First-principles data

formula  space group  case  theory  remark  longitudinal speed of sound in a polycrystal [km/s]  transverse speed of sound in a polycrystal [km/s]  elastic Debye temperature [K]  expt.
rock-salt SnS  Fm-3m  -  GGA-PBEsol  doubtful  4.516  2.438  282.3  SnS (Pnma): longitudinal speed of sound 3715 m/s (ultrasonic pulse echo), transverse speed of sound 1701 m/s (ultrasonic pulse echo); SnS (orthorhombic, Pnma): Debye temperature 270 K (80 K)
MnRuPtGa  F-43m  -  PET-OMat-S (machine-learned potential)  -  4.859  2.533  348.5  -
LiAg7  Fm-3m  with the lattice vectors of LiPd7  PET-OMAD-S (machine-learned potential)  -  5.036  2.368  327.5  -
HgTe  F-43m  -  GGA-PBEsol  -  2.774  1.334  137.0  longitudinal speed of sound 2.76 km/s (298 K), Debye temperature 147.5 K